Simulation summary

* amorphous mixed oxide of indium, gallium and zinc in the atomic proportions 3:1:1, In atom (bonded to 6 O; 3.67 Å from the defect) at interstitial H (charge +1; as a hydroxyl; nearest metals In at 2.6 Å, In at 2.6 Å, In at 2.6 Å, Ga at 2.7 Å and In at 2.8 Å): r²SCAN (remark: not checked against measurements; a learned potential made the glass; includes a lasting rearrangement of the glass; without the cell's charged background, about 0.2 eV higher per unit of positive charge; with the core hole its sign may differ) initial-state In 1s binding energy relative to the average for indium in the defect-free film -0.04 eV, In 1s binding energy shift in the initial-state approximation, relative to the same atom without the defect -0.09 eV
* amorphous mixed oxide of indium, gallium and zinc in the atomic proportions 1:3:6, O atom (neighbours Ga at 1.83 Å (which has 4 O), Ga at 1.89 Å (4 O), In at 2.25 Å (6 O)), defect-free, quenched sample 5, 1 eV broadening, energy scale calibrated to ZnO's measured peak: r2SCAN with half a core hole (remark: such values missed their lab check; a learned potential made the glass) E_onset (O K-edge, σ = 0.25 Mb) 532.58 eV, O K-edge XAS intensity-weighted average energy (IWAE, 528–548 eV) 538.89 eV, O K-edge XAS peak position (1st of 3 peaks) 534.5 eV, hν at the 2nd of 3 O K-edge absorption maxima 536.6 eV, position of the 3rd of 3 oxygen K-edge X-ray absorption peaks 545.1 eV
* a-SiO2 (4.1 OH/nm²), adsorbed product of the step O-H* + O-GeCl3* → (O)2GeCl2* + HCl (earlier: GeCl4 binds at O-H and loses Cl as HCl), coverage 0.69 per nm²: r2SCAN on r2SCAN+rVV10 geometries (remark: one small patch, and a learned potential made the glass; the surface is metastable, as it has a lower form; the product may have lower forms) ΔE_vac (adsorbate-covered minus adsorbate-free surface) 0.09 eV
* monolayer MoS2, one impact of a neutral 5 eV O atom, incident along the normal, aimed at a point 0.1 Å from the highest Mo atom, on a line that passes 1.77 Å from S at the top and 1.80 Å from S at the top, slab at 0 K, depths below the host's highest atom, negative above it: r2SCAN molecular dynamics (remark: one trajectory, not a mean) projectile nearest-neighbour distance after 73.6 fs 1.79 Å, projectile nearest-neighbour distance after 94.7 fs 1.39 Å, projectile nearest-neighbour distance after 220 fs 1.55 Å, projectile nearest-neighbour distance after 303 fs 1.29 Å, projectile nearest-neighbour distance after 410.3 fs 1.71 Å, projectile nearest-neighbour distance after 564.8 fs 1.66 Å
* alpha-GaN, F–Mn complex (F_N–Mn_Ga), charge +1, spin 5/2, about Cs symmetry, nucleus: F with 3 Ga at 2.14 to 2.22 Å and 1 Mn at 2.29 Å, part of the defect, 2.29 Å from the atom with the most spin: r2SCAN on HSE06 geometries spin-up minus spin-down electron count in the atom's Voronoi cell 0.066 electrons
* excess Y atom in non-crystalline W2C, relaxed from the largest voids, mean over sites: r²SCAN (remark: a learned potential made the glass) QTAIM charge of Y at the saddle point of the hop with the smallest migration barrier 1.57 e, volume of the Bader basin of Y at the easiest hop's saddle 12.9 Å³, m_Y at the transition state (TS) of the lowest-barrier hop 0 μ_B, nearest-neighbour distance of Y at the saddle point of the lowest-barrier hop 2.27 Å
* corundum (Al2O3), Mg–Cu complex (Mg_Al–Cu_i), charge -1, spin 1/2, about C3 symmetry, nucleus: Al with 3 O at 1.79 Å and 1 Cu at 2.12 Å, with the most spin: HSE (remark: this charge is never the stable one) ²⁷Al quadrupolar coupling constant -16.6 MHz, electric field gradient asymmetry parameter 0.00, spin-up minus spin-down electron count in the atom's Voronoi cell 0.288 electrons, site-projected net spin of s character (PAW sphere) 0.130 electrons, PAW-sphere p spin population of the atom 0.088 electrons, d-projected spin magnetization within the atom's PAW sphere 0.007 electrons
* reaction NbCp2* → Nb(cyclo[CCHCHCHCH])(Cp)* + H* on Si-terminated NbSi2(10-12): harmonic transition-state theory on rev-vdW-DF2 (remark: this method missed its lab check on barriers; an adsorbate's ring lies on the surface, and has nearly left its metal) decadic logarithm of the forward rate coefficient in s⁻¹ at 200 °C 11.6, decadic logarithm of the forward rate coefficient in s⁻¹ at 300 °C 11.9, decadic logarithm of the forward rate coefficient in s⁻¹ at 400 °C 12.2
* monoclinic HfO2, F–In complex (F_O–In_Hf), charge +1, spin 1/2, on the O site with 3 Hf at a mean 2.08 Å, about C1 symmetry: HSE spin population summed over all F atoms 0.00 electrons, spin population summed over all Hf atoms -0.03 electrons, spin population summed over all In atoms 0.00 electrons, spin population summed over all O atoms 1.03 electrons
* CH3-precovered Ru(0001) (5.9 CH3 per nm²) with adsorbed (CH3)2NNH2, 1.02 nm² cell: RPBE//rev-vdW-DF2 (remark: the same calculation in rev-vdW-DF2 missed its lab check on clean surfaces) adsorption energy E_ads (negative = bound) 0.14 eV, adsorption energy difference from the bare surface (positive if weaker) 0.63 eV
* 4H-SiC [P6_3mc, #186], Sc–Sc complex (Sc_Si–Sc_Si), on the quasi-cubic site of Si and the quasi-cubic site of Si, net spin 1 μB at charge -1 and 0 μB at charge -2: HSE06 + one-dimensional multiphonon theory (remark: the pair isn't bound at some charges; from an extrapolated curve; other routes probably dominate; such values missed their lab check badly, and real capture can be far faster) direct NMP hole capture cross section, 300 K, charge state -2 6.4e-16 cm², direct NMP hole capture cross section, 150 K, charge state -2 9.6e-16 cm², direct NMP hole capture cross section, 450 K, charge state -2 6.7e-16 cm², hole trapping coefficient at room temperature via direct multiphonon emission, trap charge state -2 prior to capture 5.9e-09 cm³/s, Ea(σp) near 300 K, q = -2 before capture 0.00 eV
* Ge–H bond of Ge(SiH3)3–H, a SiGe cluster model, cleaved by F⁻ with NH4⁺ in water, 3 further explicit waters, etchant at 1 mol/L, its parts already together, direct path with no adduct: B3LYP-D4/C-PCM (remark: this method missed its lab check; ωB97M-V's barriers for Ge and SiGe are far above those from measured etch rates) Gibbs free energy increase at 25 °C between the two points that define the ωB97M-V barrier 152.2 kJ mol⁻¹
* InGaZnO4 [P2/m, #10], Al–O complex (Al_Ga–O_i), with its cations ordered, net spin 0 μB at charge +2 and 1 μB at charge +1: HISS (remark: from an extrapolated curve; such values missed their lab check) lattice relaxation energy in charge state +2, starting from the relaxed structure of charge state +1 3.07 eV, lattice relaxation energy in charge state +1, starting from the relaxed structure of charge state +2 5.03 eV
* a-Ga-Zn-O (cation ratio Ga:Zn = 1:2), Zn atom (bonded to 4 O; 3.03 Å from the defect) at interstitial H (charge -1; as a hydroxyl; nearest metals Ga at 2.3 Å, Zn at 2.4 Å, Zn at 2.6 Å, Zn at 2.7 Å and Zn at 3.0 Å): r²SCAN (remark: not checked against measurements; a learned potential made the glass; metals trap two of the electrons, and in HSE06 such forms are almost never as stable as charge +1; includes a lasting rearrangement of the glass; without the cell's charged background, about 0.2 eV higher per unit of positive charge; with the core hole its sign may differ) initial-state Zn 1s binding energy relative to the average for zinc in the defect-free film -0.03 eV, Zn 1s binding energy shift in the initial-state approximation, relative to the same atom without the defect 0.30 eV
* Rh(CH2CHCH2)(CO)2* + O* → Rh(CH2CHCH2)(CO)* + CO2* step on the (100) surface of Rh: harmonic transition-state theory on r2SCAN+rVV10//rev-vdW-DF2 (remark: the same calculation in rev-vdW-DF2 missed its lab check on barriers; the saddle is only one stage's, and another may be higher; DFT didn't follow the whole path) lg(kf/s⁻¹) at 200 °C, site-normalised, unit coverages -0.5, lg(kf/s⁻¹) at 300 °C, site-normalised, unit coverages 1.8, lg(kf/s⁻¹) at 400 °C, site-normalised, unit coverages 3.4, 300 °C reverse rate constant per site at unit coverages, log10(k/s⁻¹) 5.8
* amorphous mixed oxide of indium, gallium and zinc in the atomic proportions 2:1:2, O atom (bonded to 1 In and 2 Ga; 2.94 Å from the defect) at an O vacancy holding one H (charge +1; as H on metal; the missing O was bonded to 2 In and 1 Zn; nearest metals In at 2.0 Å, Zn at 2.1 Å, In at 2.1 Å, Zn at 2.9 Å and Ga at 3.6 Å): r²SCAN (remark: not checked against measurements; a learned potential made the glass; without the cell's charged background, about 0.2 eV higher per unit of positive charge; with the core hole its sign may differ) initial-state O 1s binding energy relative to the average for oxygen in the defect-free film 0.54 eV, O 1s binding energy shift in the initial-state approximation, relative to the same atom without the defect 0.25 eV